DFT results

r2SCAN+rVV10 run on C12H21N2NaS [P-1, triclinic] finished: B/G = 2.16, longitudinal elastic wave velocity (vl) = 3.84 km s⁻¹, transverse acoustic velocity = 2.06 km s⁻¹, mean sound velocity vm = 2.30 km s⁻¹, Debye characteristic temperature = 330 K, amorphous limit of the lattice thermal conductivity = 1.0 W/m-K
r2SCAN+rVV10 run on NaPuRbS3 [P21/m, monoclinic] finished: minimum plutonium–sulfur bond distance d_min = 2.55 Å, minimum sodium–sulfur bond distance d_min = 2.79 Å, minimum rubidium–sulfur bond distance d_min = 3.19 Å
r2SCAN run on Al2Sc2Y [P4/mbm, tetragonal] finished: elastic constant C11 = 137 GPa, elastic constant C12 = 35.1 GPa, elastic constant C13 = 38.2 GPa, elastic constant C33 = 79.7 GPa, elastic constant C44 = 58.9 GPa, elastic constant C66 = 52.9 GPa
r2SCAN run on Ni2SbZr [P63/mmc, hexagonal] finished: minimum nickel–antimony bond distance d_min = 2.55 Å, minimum nickel–zirconium bond distance d_min = 2.74 Å
GW (G0W0@r2SCAN) run on Ag2CaO4 [I41/a, tetragonal] finished: computed min. direct gap = 2.55 eV, Z_VBM = 0.68, CBM quasiparticle weight Z = 0.72, computed SOC-corrected band gap = 2.42 eV, computed direct band gap with SOC = 2.51 eV
r2SCAN run on Ag2AsGeSe4 [P1, triclinic] finished: Vzz(Ge) = -6.29 ×10²¹ V/m², asymmetry parameter of the electric field gradient at Ge = 0.94, Ge NQCC (absolute value) = 29.8 MHz, highest zero-field quadrupole resonance frequency of the Ge nuclei = 4.60 MHz, Vzz(As) = -9.48 ×10²¹ V/m², asymmetry parameter of the electric field gradient at As = 0.20
r2SCAN run on RhTi2 [Cmcm, orthorhombic] finished: magnetic moment per atom = 0.09 Bohr magnetons per atom
r2SCAN run on AlIr4Sc2Si3 [P-4m2, tetragonal] finished: unscreened Drude plasma energy = 3.91 eV, minimum unscreened ħω_p over polarizations = 3.14 eV, first (lowest) plasmon energy = 20.57 eV, αs (opaque sample) = 45 %, visible light transmission (VLT) through a 10 nm film = 28 %, width of the energy range where the principal components of Re ε differ in sign = 0.00 eV